crystal, system, functional, remark, result
OH⁻ attack on cluster-modeled low-k organosilicate (SiF3-CH3) in water with Si-C bond rupture, "no further explicit waters, etchant at 1 mol/L, associative path", PBE0-D3(BJ)/SMD//B3LYP-D4, "this method missed its lab check; the change with temperature is unreliable; with so few waters the separated reactants lie too high, so the etchant seems too reactive", "log10 of the Eyring rate per bond in s⁻¹ (80 °C, 1 mol/L of etchant) -8.4"
bare Cu(111) surface, "one impact of a neutral 15 eV Ar atom, projectile launched perpendicular to the surface, aimed to miss one top-layer copper atom by 0.71 Å and another by 1.90 Å, 0 K target, depths taken from the highest host atom, negative above it", r²SCAN molecular dynamics, "one trajectory, not a mean", distance from the projectile to its nearest atom (at 1.3 fs) 4.01 Å; distance from the projectile to its nearest atom (at 8.9 fs) 3.37 Å; distance from the projectile to its nearest atom (at 16.6 fs) 2.74 Å; distance from the projectile to its nearest atom (at 24.4 fs) 2.12 Å; distance from the projectile to its nearest atom (at 33.1 fs) 1.60 Å; distance from the projectile to its nearest atom (at 35.2 fs) 1.56 Å
clean surface of amorphous HfO2, "top Hf atom (originally bonded to 5 O) carrying 2 acnac (the surface has 2 H on its O atoms; acnac = 4-iminopent-2-en-2-olate), surface area of 1.19 nm² per cell", r²SCAN+rVV10, a state may be metastable; one patch of a glass that a learned potential made, Bader charge of the Hf atom 2.73 e; total Bader charge of the ligands -1.36 e; outward displacement of the Hf atom 0.34 Å; length of the Hf atom's shortest bond to the surface 2.04 Å; number of the Hf atom's remaining bonds to the surface 5
amorphous Si3N4 with 4.3×10¹⁴ cm⁻² NH2 and 4.3×10¹⁴ cm⁻² NH, "reaction N-H* + Ru(tmm)(CO)3 → N-Ru(CO)3(tmm·H)* (Ru(tmm)(CO)3 = tricarbonyl(trimethylenemethane)ruthenium) at a full inhibitor layer of trichloro(propyl)silane (bound by Si(nPr)Cl3 + H* → SiC3H7Cl2* + HCl; 2.6 per nm²), less one molecule per cell,, A = 1.16 nm² per cell", rev-vdW-DF2//r²SCAN+rVV10, "not checked against measurements; from a constrained structure, not a true saddle; its edge-sharing tetrahedra may be unusually reactive; one patch of a glass that a learned potential made; the slab has a lower form; the true top may be higher", "transition-state energy (relative to the separated reactants) 1.25 eV; activation barrier (from the adsorbed state) 1.69 eV; shift of the transition-state energy by the inhibitor (inhibited less uninhibited surface, each at its best site) 0.86 eV"
"AlN(10-10), with one OH on each top Al and one H on each top N, after replacing 4.3 OH per nm² by Cl", surface area of 0.93 nm² per cell, r²SCAN+rVV10, the starting surface has a lower form, shift of the vacuum level from the unmodified surface (against the potential deep in the slab) 1.15 eV
the gas-phase reaction SiH3OH → SiH2O + H2, -, transition-state theory on r²SCAN-D4//PBE0-D3(BJ) with Lindemann falloff, the same calculation in ωB97M-V missed its lab check on main-group rates, "log10 of the rate constant in s⁻¹ (300 °C, in 100 Pa of N2) -10.7"
"amorphous mixed oxide of indium, gallium and zinc in the atomic proportions 1:1:4", "Zn atom (bonded to 4 O at 1.88 to 2.01 Å), sample 2, generated by quenching, no defect introduced", LAK on r²SCAN geometries, such values missed their lab check; a learned potential made the glass, quadrupole coupling C_Q of ⁶⁷Zn 15.8 MHz
the gas-phase dissociation HfBr(NMe2)2 → Hf(NMe2)2 + Br, -, r²SCAN-D4//ωB97X-D3(BJ), not checked against measurements, bond dissociation energy at 0 K 4.95 eV